Relaxed structures from a DFT study of interstitial Zn at the Al core of the 30° Shockley partial in AlAs (F-43m)

They can include metastable forms and reference structures, such as a clean host or a free molecule. Learned potentials proposed many of the starting structures, and made any amorphous part.

The defect in the dipole's cell (Al288As288Zn, charge -2), relaxed in r2SCAN:
577
Lattice="21.4726 -19.6914 0.9582 20.3661 19.6914 -0.876 0 0 16.0645" pbc="T T T"
As 12.512 9.415 -0.382
Al 14.848 10.225 -0.256
Al 28.776 10.25 -0.306
As 17.217 6.137 -0.212
As 24.191 6.132 -0.179
Al 19.54 6.95 -0.177
Al 26.504 6.947 -0.233
As 19.517 9.409 -0.187
As 26.472 9.403 -0.231
Al 21.839 10.228 -0.179
As 14.875 12.69 -0.226
Al 24.163 13.513 -0.167
As 21.844 12.686 -0.139
Al 17.21 13.506 -0.148
As 17.271 15.966 -0.054
As 24.195 15.97 -0.086
Al 15.182 0.396 0.019
Al 19.605 16.803 -0.029
As 12.922 -0.443 0.058
Al 26.906 -2.858 0.216
Al 12.978 -2.9 0.258
As 31.685 -3.585 0.362
Al 10.744 -6.256 0.469
Al 31.67 -6.077 0.467
As 10.737 -3.846 0.475
As 8.407 -7.004 0.606
Al 6.141 -2.872 0.739
Al 34.048 -2.833 0.837
As 6.215 -0.409 0.92
Al 3.959 0.425 0.974
As 41.251 -0.424 1.081
Al 38.962 0.41 1.142
As 4.237 2.882 1.218
As 34.272 -0.4 1.307
Al 6.607 3.665 1.295
As 6.656 6.138 1.379
Al 34.561 3.756 1.506
As 34.593 6.2 1.523
Al 9.003 6.927 1.544
Al 11.345 10.263 1.602
As 11.429 2.807 1.654
As 32.252 3.068 1.712
As 13.704 6.13 1.7
Al 29.959 7.006 1.654
As 29.942 9.45 1.679
Al 13.748 3.662 1.771
Al 27.736 3.673 1.818
As 20.71 6.133 1.837
As 27.669 6.135 1.766
Al 16.033 6.947 1.782
Al 23.026 6.949 1.828
As 16.022 9.41 1.763
As 22.996 9.406 1.824
Al 18.351 10.226 1.819
Al 25.312 10.224 1.785
As 25.305 12.676 1.824
As 30.091 -0.436 1.939
As 18.461 2.86 1.879
As 25.429 2.856 1.885
Al 20.775 3.675 1.892
As 18.367 12.687 1.86
Al 20.693 13.51 1.879
Al 23.067 16.808 1.945
As 9.535 -0.603 2.023
As 23.265 -0.422 2.026
Al 11.714 0.368 2.029
Al 18.61 0.405 2.028
Al 25.573 0.398 1.983
As 20.742 15.969 1.968
As 16.319 -0.419 2.059
As 18.746 -16.817 2.216
Al 21.067 -15.989 2.179
Al 21.139 -6.148 2.246
As 21.081 -3.692 2.172
Al 16.429 -2.875 2.191
Al 23.396 -2.876 2.174
As 21.14 -13.527 2.252
Al 16.532 -12.686 2.314
Al 23.466 -12.709 2.261
As 16.535 -10.233 2.335
As 23.49 -10.246 2.283
Al 18.847 -9.42 2.287
Al 25.82 -9.434 2.327
As 18.825 -6.964 2.264
As 25.811 -6.972 2.293
Al 14.181 -6.161 2.336
As 14.136 -3.708 2.274
As 28.098 -3.691 2.263
Al 30.422 -2.835 2.315
Al 32.225 0.682 2.332
Al 28.139 -6.149 2.361
As 30.495 -10.28 2.462
Al 11.9 -9.456 2.458
As 11.889 -7.019 2.478
As 32.838 -6.945 2.507
Al 9.564 -2.966 2.461
Al 7.249 -6.19 2.63
Al 35.184 -6.165 2.732
As 7.255 -3.752 2.706
As 35.24 -3.703 2.827
Al 37.597 -2.892 2.924
Al 7.523 0.384 2.911
As 2.826 -0.419 2.975
Al 0.545 0.417 3.036
As 37.842 -0.441 3.145
Al 35.555 0.367 3.291
As 7.805 2.83 3.304
As 35.677 2.85 3.468
Al 33.433 7.001 3.549
Al 10.182 3.583 3.599
As 10.179 6.077 3.581
As 12.513 9.415 3.634
Al 31.135 3.857 3.734
As 31.095 6.281 3.677
Al 12.507 6.934 3.684
Al 28.782 10.252 3.703
As 14.951 2.852 3.815
As 28.89 2.861 3.827
As 17.214 6.133 3.804
As 24.193 6.134 3.833
Al 19.537 6.948 3.838
Al 26.505 6.959 3.777
As 19.518 9.408 3.829
As 26.474 9.413 3.782
Al 14.848 10.228 3.761
Al 21.839 10.228 3.836
As 14.872 12.694 3.793
Al 24.168 13.514 3.848
As 21.949 2.857 3.908
Al 17.272 3.673 3.868
Al 24.256 3.676 3.882
As 21.848 12.687 3.876
Al 17.207 13.506 3.872
As 24.209 15.973 3.929
As 19.791 -0.419 4.038
As 26.685 -0.421 4.035
Al 15.122 0.397 4.044
Al 22.089 0.401 4.018
Al 28.987 0.381 3.97
As 17.264 15.965 3.972
Al 19.599 16.801 3.992
As 12.831 -0.437 4.101
As 22.216 -16.811 4.179
Al 17.608 -15.995 4.247
Al 24.554 -15.987 4.189
As 17.603 -3.695 4.201
As 24.577 -3.697 4.205
Al 19.906 -2.874 4.168
Al 26.898 -2.868 4.237
As 17.672 -13.53 4.307
As 24.627 -13.523 4.27
Al 19.987 -12.707 4.269
Al 26.966 -12.717 4.336
As 20.004 -10.245 4.292
As 26.996 -10.247 4.347
Al 22.324 -9.428 4.288
As 15.352 -6.971 4.335
As 22.308 -6.968 4.263
Al 24.632 -6.155 4.287
Al 17.658 -6.149 4.272
Al 12.961 -2.89 4.277
As 13.069 -10.25 4.446
Al 15.374 -9.422 4.352
Al 29.332 -9.429 4.447
As 29.345 -6.949 4.393
As 31.709 -3.594 4.384
Al 10.718 -6.183 4.486
Al 31.676 -6.084 4.485
As 10.682 -3.738 4.493
As 8.404 -6.996 4.619
Al 6.165 -2.884 4.751
Al 34.084 -2.853 4.84
As 6.316 -0.422 4.902
Al 32.277 0.672 4.913
Al 4.03 0.416 4.975
As 41.23 -0.426 5.115
Al 38.942 0.409 5.188
As 4.251 2.877 5.23
As 34.41 -0.447 5.299
Al 6.615 3.667 5.301
As 6.659 6.139 5.39
Al 34.57 3.754 5.491
As 34.595 6.199 5.536
Al 9.005 6.925 5.559
Al 11.346 10.26 5.619
As 11.41 2.801 5.674
As 32.282 3 5.682
As 13.7 6.122 5.717
Al 29.941 7.039 5.697
As 29.935 9.475 5.708
Al 13.739 3.651 5.792
Al 27.706 3.692 5.811
As 27.655 6.152 5.782
Al 16.03 6.942 5.799
Al 23.026 6.949 5.841
As 16.022 9.406 5.778
As 22.996 9.405 5.839
Al 18.351 10.222 5.835
Al 25.312 10.224 5.801
As 25.303 12.675 5.843
As 18.462 2.86 5.893
As 25.407 2.861 5.898
Al 20.775 3.675 5.907
As 20.71 6.133 5.852
As 18.371 12.682 5.874
Al 20.695 13.508 5.894
As 16.328 -0.421 6.048
As 30.268 -0.368 5.957
Al 18.616 0.405 6.027
Al 25.519 0.403 6.019
As 20.748 15.967 5.98
Al 23.072 16.809 5.957
As 23.227 -0.426 6.05
Al 11.639 0.367 6.099
As 18.751 -16.818 6.24
Al 21.07 -15.987 6.2
As 21.076 -3.695 6.191
Al 16.43 -2.876 6.199
Al 23.389 -2.879 6.192
As 21.142 -13.525 6.27
Al 16.534 -12.686 6.328
Al 23.467 -12.704 6.279
As 23.494 -10.241 6.3
Al 18.846 -9.42 6.304
Al 25.824 -9.428 6.344
As 18.822 -6.965 6.283
As 25.82 -6.963 6.309
Al 14.183 -6.162 6.346
Al 21.136 -6.151 6.264
As 14.138 -3.71 6.278
As 28.121 -3.669 6.277
Al 30.448 -2.797 6.317
As 16.535 -10.233 6.352
Al 28.15 -6.135 6.377
As 30.496 -10.282 6.478
Al 11.899 -9.451 6.461
As 11.889 -7.015 6.463
As 32.838 -6.951 6.527
Al 9.559 -2.973 6.566
Al 7.247 -6.193 6.65
As 7.248 -3.755 6.737
Al 35.181 -6.165 6.755
As 35.23 -3.703 6.863
Al 37.582 -2.884 6.947
As 9.585 -0.592 6.91
As 2.85 -0.417 6.965
Al 0.567 0.416 7.037
Al 7.42 0.403 6.978
As 37.771 -0.425 7.185
Al 35.476 0.429 7.325
As 7.783 2.843 7.323
As 35.668 2.888 7.483
Al 10.172 3.579 7.622
As 10.175 6.073 7.6
Al 33.427 6.997 7.56
As 12.514 9.411 7.65
Al 31.109 3.773 7.668
As 31.105 6.22 7.672
Al 12.505 6.931 7.701
Al 28.77 10.263 7.726
As 14.96 2.852 7.83
As 28.844 2.888 7.822
As 17.217 6.136 7.821
Al 26.495 6.957 7.798
As 19.518 9.408 7.846
As 26.468 9.411 7.801
Al 14.849 10.223 7.776
As 14.877 12.688 7.806
Al 29.009 0.438 7.886
As 21.942 2.856 7.928
Al 17.276 3.677 7.884
Al 24.249 3.68 7.902
As 24.184 6.136 7.852
Al 19.54 6.949 7.855
Al 21.84 10.227 7.853
As 21.845 12.685 7.894
Al 17.211 13.504 7.885
Al 24.164 13.511 7.866
As 24.196 15.968 7.948
As 26.711 -0.411 8.019
Al 22.06 0.399 8.041
As 17.273 15.964 7.979
Al 19.607 16.801 8.004
As 12.922 -0.442 8.09
As 19.763 -0.42 8.059
Al 15.183 0.396 8.051
As 22.225 -16.812 8.194
Al 24.562 -15.988 8.202
As 17.593 -3.695 8.218
As 24.581 -3.693 8.219
Al 19.897 -2.875 8.186
Al 26.902 -2.861 8.245
Al 17.61 -15.989 8.265
As 17.672 -13.526 8.325
As 24.629 -13.524 8.283
Al 19.987 -12.705 8.286
As 20.005 -10.244 8.308
Al 22.325 -9.427 8.305
As 22.311 -6.967 8.278
Al 24.634 -6.152 8.301
Al 17.651 -6.15 8.289
Al 12.979 -2.898 8.291
Al 26.969 -12.723 8.351
As 26.996 -10.251 8.363
Al 15.366 -9.425 8.368
As 15.343 -6.972 8.353
As 29.341 -6.953 8.41
As 31.692 -3.603 8.398
As 13.057 -10.246 8.46
Al 29.331 -9.432 8.462
Al 10.743 -6.253 8.502
Al 31.671 -6.088 8.501
As 10.737 -3.844 8.508
As 8.405 -6.994 8.639
Al 6.142 -2.873 8.772
Al 34.047 -2.828 8.861
As 6.218 -0.41 8.954
Al 3.962 0.424 9.01
As 41.254 -0.427 9.117
Al 38.965 0.408 9.18
As 34.217 -0.386 9.269
As 4.238 2.881 9.253
Al 6.608 3.664 9.328
As 6.656 6.137 9.412
Al 34.545 3.747 9.512
As 32.235 3.023 9.65
As 34.585 6.194 9.551
Al 9.003 6.925 9.576
Al 11.346 10.257 9.634
As 11.43 2.807 9.687
As 13.704 6.129 9.733
Al 29.945 7.026 9.688
As 29.936 9.465 9.712
Al 13.749 3.661 9.804
Al 27.709 3.69 9.847
As 27.657 6.149 9.798
Al 16.034 6.946 9.816
As 16.023 9.409 9.796
Al 25.311 10.225 9.821
As 30.079 -0.435 9.898
As 18.46 2.86 9.913
As 25.408 2.861 9.914
Al 20.774 3.675 9.927
As 20.709 6.132 9.871
Al 23.025 6.949 9.864
As 22.996 9.405 9.858
Al 18.351 10.225 9.853
As 18.368 12.686 9.893
As 25.305 12.677 9.859
Al 20.693 13.509 9.912
Al 25.527 0.405 10.011
As 20.743 15.968 10.002
Al 23.068 16.807 9.979
As 9.537 -0.602 10.059
As 16.318 -0.419 10.093
As 23.233 -0.426 10.053
Al 11.716 0.368 10.062
Al 18.609 0.404 10.062
Al 21.073 -15.989 10.214
As 21.076 -3.695 10.204
Al 16.429 -2.875 10.224
Al 23.389 -2.879 10.206
As 18.756 -16.82 10.252
As 21.142 -13.527 10.286
Al 16.527 -12.691 10.345
Al 23.467 -12.709 10.294
As 23.49 -10.246 10.316
Al 18.844 -9.423 10.318
As 18.822 -6.967 10.296
As 25.811 -6.972 10.325
Al 21.136 -6.151 10.278
As 14.136 -3.707 10.306
As 28.094 -3.69 10.294
Al 30.415 -2.833 10.329
Al 32.208 0.669 10.295
As 16.531 -10.237 10.366
Al 25.82 -9.434 10.359
Al 14.181 -6.16 10.369
Al 28.139 -6.15 10.393
As 30.495 -10.282 10.494
Al 11.899 -9.453 10.49
As 11.889 -7.016 10.511
As 32.841 -6.954 10.538
Al 9.565 -2.966 10.495
Al 7.248 -6.189 10.666
As 7.256 -3.751 10.74
Al 35.184 -6.164 10.762
As 35.238 -3.702 10.854
Al 7.524 0.383 10.946
Al 37.593 -2.891 10.953
As 2.825 -0.42 11.01
Al 0.543 0.416 11.072
As 37.804 -0.436 11.165
Al 35.504 0.366 11.266
As 7.806 2.83 11.337
As 35.661 2.847 11.48
Al 10.182 3.583 11.631
As 10.179 6.076 11.614
Al 33.428 6.997 11.576
Al 31.121 3.846 11.659
As 31.092 6.273 11.69
Al 12.507 6.934 11.718
As 12.513 9.415 11.668
Al 28.782 10.251 11.743
As 14.952 2.852 11.849
As 28.876 2.857 11.834
As 17.215 6.133 11.838
Al 26.504 6.96 11.816
As 26.474 9.414 11.818
Al 14.847 10.229 11.793
As 14.87 12.697 11.824
Al 28.926 0.375 11.891
As 21.949 2.856 11.946
Al 17.273 3.672 11.903
Al 24.255 3.676 11.923
As 24.193 6.134 11.87
Al 19.538 6.947 11.873
As 19.518 9.407 11.862
Al 21.839 10.228 11.87
As 21.848 12.687 11.91
Al 17.205 13.508 11.903
Al 24.168 13.513 11.883
As 26.641 -0.426 12.046
As 17.26 15.968 12.003
As 24.209 15.972 11.963
Al 19.595 16.803 12.023
As 12.833 -0.437 12.134
As 19.79 -0.42 12.075
Al 15.124 0.397 12.079
Al 22.087 0.4 12.059
As 22.216 -16.812 12.216
Al 24.554 -15.988 12.224
As 17.602 -3.696 12.234
As 24.57 -3.701 12.236
Al 19.905 -2.875 12.202
Al 17.597 -15.999 12.271
As 17.666 -13.534 12.338
As 24.626 -13.524 12.303
Al 19.982 -12.71 12.301
As 20.001 -10.248 12.324
Al 22.321 -9.431 12.32
As 22.305 -6.971 12.295
Al 17.657 -6.151 12.305
Al 24.628 -6.158 12.318
Al 12.962 -2.89 12.31
Al 26.89 -2.869 12.266
Al 26.966 -12.719 12.368
As 26.995 -10.249 12.379
Al 15.372 -9.425 12.384
As 15.351 -6.973 12.368
As 29.343 -6.953 12.425
As 31.707 -3.605 12.398
As 13.067 -10.254 12.477
Al 29.331 -9.432 12.479
Al 10.718 -6.183 12.52
Al 31.676 -6.092 12.511
As 10.683 -3.739 12.526
As 8.405 -6.997 12.655
Al 6.166 -2.884 12.785
Al 34.077 -2.857 12.866
As 6.315 -0.422 12.935
Al 32.244 0.656 12.875
Al 4.029 0.416 13.008
As 41.209 -0.423 13.142
Al 38.915 0.408 13.211
As 34.385 -0.444 13.309
As 4.251 2.876 13.264
Al 6.615 3.667 13.335
As 6.659 6.139 13.423
Al 34.56 3.746 13.501
As 32.258 3.014 13.631
As 34.589 6.192 13.564
Al 9.005 6.926 13.592
As 11.41 2.801 13.706
Al 29.954 7.014 13.731
As 29.94 9.455 13.739
Al 11.345 10.262 13.652
Al 13.739 3.652 13.825
Al 27.725 3.68 13.845
As 13.699 6.123 13.751
As 27.664 6.14 13.815
Al 16.029 6.943 13.831
As 16.021 9.407 13.81
Al 25.313 10.222 13.838
As 30.182 -0.424 13.853
As 18.464 2.86 13.928
As 25.421 2.857 13.934
Al 20.778 3.674 13.944
As 20.711 6.132 13.886
Al 23.028 6.948 13.878
As 22.997 9.404 13.874
Al 18.35 10.223 13.867
As 18.369 12.684 13.906
As 25.304 12.674 13.877
Al 20.694 13.51 13.925
As 20.746 15.969 14.011
Al 23.07 16.81 13.989
As 16.331 -0.422 14.083
As 23.239 -0.426 14.088
Al 11.639 0.366 14.131
Al 18.619 0.404 14.065
Al 25.536 0.401 14.065
Al 21.058 -15.99 14.232
As 21.076 -3.695 14.224
Al 16.43 -2.877 14.233
Al 23.39 -2.879 14.227
As 18.734 -16.82 14.27
As 21.137 -13.528 14.302
Al 23.463 -12.707 14.311
As 23.49 -10.244 14.332
Al 18.844 -9.423 14.336
As 18.822 -6.967 14.315
As 25.815 -6.968 14.34
Al 21.136 -6.151 14.296
As 14.138 -3.712 14.31
As 28.106 -3.679 14.306
Al 30.433 -2.829 14.322
Al 16.528 -12.691 14.359
As 16.532 -10.237 14.384
Al 25.82 -9.432 14.376
Al 14.183 -6.164 14.379
Al 28.144 -6.143 14.409
As 30.496 -10.281 14.51
Al 11.899 -9.457 14.494
As 11.889 -7.019 14.495
As 32.836 -6.947 14.559
Al 9.559 -2.974 14.599
Al 7.248 -6.195 14.686
Al 35.179 -6.161 14.787
As 7.248 -3.757 14.771
As 35.225 -3.697 14.894
As 9.585 -0.593 14.94
Al 37.579 -2.882 14.979
As 2.842 -0.416 14.994
Al 7.42 0.403 15.01
Al 0.558 0.417 15.063
As 37.752 -0.422 15.216
Al 35.45 0.424 15.36
As 7.784 2.843 15.356
As 35.634 2.885 15.514
As 10.175 6.074 15.632
Al 33.429 6.992 15.593
Zn 32.085 0.817 15.68
Al 10.172 3.58 15.655
Al 31.15 3.723 15.717
As 31.119 6.186 15.705
Al 12.504 6.933 15.734
Al 29.097 0.42 15.914
As 14.96 2.852 15.863
As 28.874 2.867 15.854
Al 17.275 3.677 15.916
Al 24.263 3.676 15.939
As 21.952 2.855 15.962
As 19.775 -0.419 16.096
As 26.764 -0.407 16.052
Al 22.075 0.398 16.081
As 22.219 -16.812 16.224
Al 24.558 -15.989 16.233
Al 19.9 -2.874 16.219
Al 17.587 -15.994 16.295
As 24.628 -13.525 16.315
Al 19.982 -12.708 16.318
As 20.003 -10.246 16.34
Al 22.324 -9.428 16.337
As 22.311 -6.967 16.31
Al 24.635 -6.151 16.334
Al 17.652 -6.15 16.322
As 17.595 -3.694 16.251
As 24.585 -3.692 16.251
As 17.665 -13.53 16.356
Al 26.969 -12.723 16.383
As 26.996 -10.251 16.395
Al 15.367 -9.426 16.401
As 15.344 -6.973 16.385
As 29.342 -6.951 16.442
As 13.059 -10.251 16.493
Al 29.332 -9.431 16.494
